crystal & case & functional & remark & result \\
\hline
amorphous Al₂O₃ with 7.2 OH/nm² & reaction [C2H3O2]* + HfCl4 → Cl* + [C2H3O2]HfCl3* at a full inhibitor layer of acetic acid (bound by AcOH + OH* → C2H3O2* + H2O; 5.4 per nm²), 1.11 nm² cell, gas at 10 Pa & transition-state theory on rev-vdW-DF2//r²SCAN+rVV10 & not checked against measurements; one patch of a glass that a learned potential made; the reference layer relaxed to a lower form; the slab has a lower form; with estimated vibrations & Arrhenius activation energy of the reaction from the adsorbed state at 250 °C 2.10 eV; log k (base 10, k in s⁻¹) for the surface reaction from the adsorbed state at 250 °C -7.2; log10 of the backward rate constant (s⁻¹) at 250 °C 12.6; log10 of the forward rate per site in s⁻¹ at 250 °C, ignoring the reverse reaction -8.2 \\
clean W(110) & reaction MoF6 → MoF5* + F* at a full inhibitor layer of pyridine (bound by pyridine → C5H4N* + ½ H2; 4.7 per nm²), less one molecule per cell,, 1.48 nm² cell, gas at 10 Pa & transition-state theory on rev-vdW-DF2//r²SCAN+rVV10 & not checked against measurements; from a constrained structure, not a true saddle; the adsorbed precursor is ionized, so this holds only at about one per cell; the inhibitors move aside, over an unknown barrier; the rate leaves out the wait in a deeper state, so may be far too fast; the top may be a constrained point on the way into the layer; with estimated vibrations & Arrhenius activation energy of the reaction from the adsorbed state at 400 °C 0.20 eV; log k (base 10, k in s⁻¹) for the surface reaction from the adsorbed state at 400 °C 10.7 \\
pristine amorphous HfO₂ & reaction SiMe3(NMe2) → SiMe3* + NMe2* (SiMe3(NMe2) = (dimethylamino)trimethylsilane), 1.19 nm² cell, gas at 10 Pa & transition-state theory on rev-vdW-DF2//r²SCAN+rVV10 & this method missed its lab check on sticking probabilities; a lower path may exist; one patch of a glass that a learned potential made & Arrhenius activation energy of the reaction from the adsorbed state at 250 °C 0.87 eV; log k (base 10, k in s⁻¹) for the surface reaction from the adsorbed state at 250 °C 2.8; log10 of the backward rate constant (s⁻¹) at 250 °C -5.0; log10 of the reaction probability at 250 °C -2.8 \\
methylated a-SiO₂ slab modeling SiOCH, bearing 2.8 Si-CH₃ groups and 1.4 OH groups per nm² & reaction O-H* + RuCp2 → O-Ru(C5H5)* + CpH (RuCp2 = bis(cyclopentadienyl)ruthenium) at a full inhibitor layer of (dimethylamino)trimethylsilane (bound by SiMe3(NMe2) + H* → SiC3H9* + C2H7N; 0.7 per nm²), 1.45 nm² cell, gas at 10 Pa & transition-state theory on HSE06-D3(BJ)//r²SCAN+rVV10 & not checked against measurements; one patch of a glass that a learned potential made; the slab may have a lower form; with estimated vibrations & Arrhenius activation energy of the reaction from the adsorbed state at 250 °C 2.63 eV; log k (base 10, k in s⁻¹) for the surface reaction from the adsorbed state at 250 °C -13.4; log10 of the backward rate constant (s⁻¹) at 250 °C 7.4; Ea,des of the gaseous product at 250 °C (Arrhenius) 1.19 eV; log10[k_des(product) (s⁻¹)] at 250 °C 7.1; log10 of the reaction probability at 250 °C -24.4 \\
bare Ru(0001) & reaction Ru(chd)(CO)3 → Ru(chd)(CO)2* + CO* (Ru(chd)(CO)3 = tricarbonyl(1,3-cyclohexadiene)ruthenium), 1.01 nm² cell, gas at 10 Pa & transition-state theory on r²SCAN+rVV10 & this method missed its lab check on sticking probabilities & Arrhenius activation energy of the reaction from the adsorbed state at 250 °C 0.17 eV; log10(A / s⁻¹) for the reaction from the adsorbed state at 250 °C 13.0; log k (base 10, k in s⁻¹) for the surface reaction from the adsorbed state at 250 °C 11.4; log10 of the backward rate constant (s⁻¹) at 250 °C 4.7; log10 of the reaction probability at 250 °C 0.0 \\
a-Si₃N₄ with an areal density of 4.3 per nm² for NH₂ and 4.3 per nm² for NH & reaction [CH3O3S]* + HfCl4 → Cl* + [CH3O3S]HfCl3 at a full inhibitor layer of methanesulfonic acid (bound by MeSO3H + NH2* → CH3SO3* + NH3; 3.4 per nm²), 1.16 nm² cell, gas at 10 Pa & transition-state theory on optB88-vdW//r²SCAN+rVV10 & not checked against measurements; from a constrained structure, not a true saddle; its edge-sharing tetrahedra may be unusually reactive; one patch of a glass that a learned potential made; the slab has a lower form; with estimated vibrations & Arrhenius activation energy of the reaction from the adsorbed state at 250 °C 2.00 eV; log k (base 10, k in s⁻¹) for the surface reaction from the adsorbed state at 250 °C -6.1; log10 of the backward rate constant (s⁻¹) at 250 °C 1.4; log10 of the reaction probability at 250 °C -10.4 \\
TiN (100), bare & reaction Mo(NtBu)2(NMe2)2 → Mo(NtBu)2(NMe2)* + NMe2* (Mo(NtBu)2(NMe2)2 = bis(tert-butylimido)bis(dimethylamido)molybdenum) at a full inhibitor layer of ethanol (bound by EtOH → C2H5O* + ½ H2; 6.7 per nm²), less one molecule per cell,, 1.78 nm² cell, gas at 10 Pa & transition-state theory on rev-vdW-DF2//r²SCAN+rVV10 & not checked against measurements; with estimated vibrations & Arrhenius activation energy of the reaction from the adsorbed state at 250 °C 2.06 eV; log k (base 10, k in s⁻¹) for the surface reaction from the adsorbed state at 250 °C -11.3; log10 of the forward rate per site in s⁻¹ at 250 °C, ignoring the reverse reaction -22.6 \\